Calculated properties

According to GGA-PBEsol, Ag3Rh in P-6m2 (remark: doubtful) has a spin polarisation in the vicinity of the Fermi level of -26.45 % and a highest spin moment of any atom of 0.340 μB.